Ge3 Sn1 (#8), neutral Sn(Ge) (site 2 of 9), simulation box of 24 atoms | DFT-LDA | D(E) averaged from about 0.4 eV below to about 0.4 eV above E_F 0.076 states/eV per atom
hcp Mg (#194), Ag(Mg), with 6.25% silver | GGA-PBE | D(E) averaged from about 0.4 eV below to about 0.4 eV above E_F 0.390 states/eV per atom
Hf2TaNbC4 (P2/m), neutral Ta-on-Nb antisite, 32-atom cell | SCAN | D(E) averaged from about 0.4 eV below to about 0.4 eV above E_F 0.271 states/eV per atom
Al4 Cu1 Pt1 (#97), Sn(Al), 1 of 16 replaced | DFT-LDA | D(E) averaged from about 0.4 eV below to about 0.4 eV above E_F 0.351 states/eV per atom
C2 Nb1 Si1 (#186) | r2SCAN meta-GGA | D(E) averaged from about 0.4 eV below to about 0.4 eV above E_F 0.383 states/eV per atom
Co1 Ni2 Si6 (#71), Ge(Si) (next to 2 Co and 2 Ni), with 16.7% germanium | PW91 | D(E) averaged from about 0.4 eV below to about 0.4 eV above E_F 0.224 states/eV per atom
S4 Se3 Sn4 Te1 (#156), neutral V(Se) (site 2 of 3), simulation box of 36 atoms | PBE+D3(BJ) | D(E) averaged from about 0.4 eV below to about 0.4 eV above E_F 0.175 states/eV per atom
Al1 As1 In2 N2 (#6) | r2SCAN meta-GGA | D(E) averaged from about 0.4 eV below to about 0.4 eV above E_F 0.088 states/eV per atom
Cr1 N1 (#139) | GGA-PBE | D(E) averaged from about 0.4 eV below to about 0.4 eV above E_F 0.541 states/eV per atom | maximum local spin moment 2.049 μB [measured: Cr1 N1 (orthorhombic, Pnma): ordered moment 2.4 μB (for Cr)]
C15b Laves phase MgCu4Sn | DFT-LDA | D(E) averaged from about 0.4 eV below to about 0.4 eV above E_F 0.185 states/eV per atom
Ge1 Pt4 Si3 (#6), Zn(Si) (site 2 of 3), 1 of 12 replaced | GGA-PBE | D(E) averaged from about 0.4 eV below to about 0.4 eV above E_F 0.245 states/eV per atom
PbSn (Cm) | GGA-PBEsol | D(E) averaged from about 0.4 eV below to about 0.4 eV above E_F 0.210 states/eV per atom
Ge1 Mo1 Si1 (#107), neutral V(Si), simulation box of 27 atoms | GGA-PBEsol | D(E) averaged from about 0.4 eV below to about 0.4 eV above E_F 0.402 states/eV per atom
Ge1 Sb2 Se4 (#166), neutral V(Se) (next to 3 Ge and 3 Se), simulation box of 28 atoms | BLYP | D(E) averaged from about 0.4 eV below to about 0.4 eV above E_F 0.353 states/eV per atom
Pt1 Se4 Sn1, nanosheet | GGA-PBE (remark: doubtful: the average over energy may be far from the value at the Fermi level itself, and can even change the other way) | D(E) averaged from about 0.4 eV below to about 0.4 eV above E_F 0.038 states/eV per atom
NbWS2Se2 (P-6m2), neutral W-on-Nb antisite, 24-atom cell | GGA-PBE (remark: doubtful) | D(E) averaged from about 0.4 eV below to about 0.4 eV above E_F 0.319 states/eV per atom